Simulation summary

Calculations on Hf on Si's site next to interstitial Cu in alpha-quartz SiO2 in P3221 (charge 0, spin 1/2, about C1 symmetry, nucleus: O with 1 Si at 1.59 Å and 1 Hf at 1.93 Å, 4.04 Å from the atom with the most spin) with r²SCAN on HSE06 geometries (remark: this charge is never the stable one) yield a C_Q(¹⁷O) of -2.61 MHz and a net unpaired spin inside the atomic Voronoi polyhedron of 0.008 electrons.
Calculations on carbon incorporated on the indium sublattice in zinc-blende InP (defect charge -1, C in a relaxed off-site position, scattering by free carriers excluded) with r²SCAN + T-matrix and Boltzmann transport (remark: this method missed its lab check on dopants that give free carriers; the defect's scattering is probably a little low; rough, as its electronic state depends on the k-points) yield a lattice thermal conductivity at 300 K for a defect concentration of 1 × 10¹⁷ cm⁻³ of 63.8 W/m·K, a κ_L at 300 K with 1 × 10¹⁸ defects/cm³ of 60.3 W/m·K, a lattice thermal conductivity at 300 K for a defect concentration of 1 × 10¹⁹ cm⁻³ of 42.9 W/m·K, a lattice thermal conductivity (LTC) with 1 × 10^20 defects/cm^3 at T = 300 K of 19.4 W/m·K and a 300 K lattice thermal conductivity at a defect density of 1E21 cm-3 of 8.03 W/m·K.
With HSE06 on r²SCAN geometries, we obtain for an In atom (bonded to 6 O; 3.62 Å from the defect) at interstitial H (charge -1; as H on metal; nearest metals Ga at 1.7 Å, Zn at 1.7 Å, Ga at 2.5 Å, In at 3.5 Å and In at 3.6 Å) in amorphous In-Ga-Zn oxide (In:Ga:Zn = 2:3:1) (remark: such values missed their lab check, which had only other elements; a learned potential made the glass; usually not the lowest form at this charge; includes a lasting rearrangement of the glass; the sign means little, as η is near 1) a ¹¹⁵In C_Q of -196 MHz.
With r²SCAN, we obtain for a Ga atom (bonded to 4 O; 3.28 Å from the defect) at an O vacancy holding one H (charge +1; as H on metal; the missing O was bonded to 2 Ga and 1 Zn; nearest metals Zn at 1.7 Å, Ga at 1.8 Å, Ga at 3.1 Å, Ga at 3.3 Å and Ga at 3.3 Å) in amorphous Ga-Zn-O with Ga:Zn = 2:1 (remark: not checked against measurements; a learned potential made the glass; without the cell's charged background, about 0.2 eV higher per unit of positive charge; with the core hole its sign may differ) an initial-state chemical shift of the Ga 1s binding energy from its mean in the defect-free film of -0.36 eV and a Ga 1s binding energy shift without final-state effects, relative to the same atom in the absence of the defect of 0.07 eV.
Calculations on the band of the Al-O stretch of OH bonded to Al (mixed with the motion of the slab's own bonds; bend of OH bonded to Al; the lower in wavenumber of 2 such; one mode per cell) at the reacting site before the step O-H* + HfCl4 → O-HfCl3* + HCl on amorphous Al2O3 surface model (OH coverage = 7.2 nm⁻²) (cell area 1.1 nm²) with GGA-PBEsol (remark: not checked against measurements; one small patch, and a learned potential made the glass; other bonds also changed, which the equation doesn't show; less sure, as it couples to atoms that were held) yield an integrated IR absorption intensity per cell, polarised along the surface normal of 1.6 km/mol.
Calculations on the reaction CO2* → CO* + O* on Ru(10-15) precovered with 8.9 CO per nm² (1.35 nm² cell) with RPBE//rev-vdW-DF2 (remark: the layer rearranges into a higher form than its reference, and a lower one may exist; the search may have missed a lower arrangement of the layer; any barrier to entering the layer is left out) yield a transition-state energy referenced to the vapour-phase reactant of 1.72 eV.
Calculations on the reaction CoCp2 → Co(C5H5)* + C5H5* (dissociative adsorption) on adsorbate-free Ir(111) (1.02 nm² surface cell) with rev-vdW-DF2//r²SCAN+rVV10 (remark: not checked against measurements; its electronic state is in doubt) yield an E(product) − E(separated reactants) of -3.61 eV.
With r²SCAN on HSE06 geometries, we obtain for sulfur incorporated on the oxygen sublattice paired with an oxygen vacancy in monoclinic HfO2 (charge +1, spin 1/2, on the O site with 3 Hf at a mean 2.08 Å and the O site with 3 Hf at a mean 2.08 Å, about C1 symmetry, nucleus: Hf with 5 O at 2.07 to 2.16 Å and 1 S at 2.37 Å, 3.56 Å from the atom with the most spin) a net unpaired spin inside the atomic Voronoi polyhedron of 0.119 electrons.
With optB88-vdW//rev-vdW-DF2, we obtain for SiClCH3 adsorbed on Ni/Si-terminated NiSi(010) (axes b < a < c) (remark: the same calculation in rev-vdW-DF2 missed its lab check) a reaction energy of formation from gaseous CH4, SiH4, HCl and H2 of -1.81 eV.
Calculations on zinc incorporated on the aluminum sublattice paired with zinc incorporated on the aluminum sublattice in wurtzite AlN in P63mc (charge 0, spin 1, about Cs symmetry, nucleus: N with 2 Al at 1.86 to 1.87 Å and 2 Zn at 1.98 to 2.20 Å, with the most spin) with HSE (remark: sensitive to the k-mesh) yield a ¹⁴N principal hyperfine coupling constant (smallest in magnitude) of -5.05 MHz, an intermediate-magnitude principal value of the ¹⁴N hyperfine tensor of -6.52 MHz, a largest-magnitude principal component of the nitrogen-14 hyperfine interaction of 40.4 MHz and a part of the ¹⁴N hyperfine constant a_iso due to core-electron spin polarization of -15.9 MHz.
With transition-state theory on HSE06-D3(BJ)//r²SCAN+rVV10, we obtain for the reaction Si-H* + BMe3 → Si-BMe2* + CH4 (ligand exchange on a hydrogen-ended surface) on Si(100)-(2×1), with one H on each dimer atom (1.18 nm² cell) (remark: not checked against measurements) a log10 of the rate constant (s⁻¹) for reaction from the adsorbed state at 300 °C of 2.1 and a log10 of the rate constant (s⁻¹) for reaction from the adsorbed state at 400 °C of 3.4.
Calculations on Re dissolved in TiB2 in P6/mmm (rich limits from the elemental reference phases or the onset of spontaneous vacancy formation, neglecting secondary compound phases) with PBEsol on r²SCAN geometries (remark: not checked against measurements; may not be converged with the cell's size; this route is in doubt) yield a Ti-rich equilibrium activation enthalpy of interstitial diffusion, with its most stable site as the zero of energy of 10.52 eV and a B-rich equilibrium activation enthalpy of interstitial diffusion, with its most stable site as the zero of energy of 13.91 eV.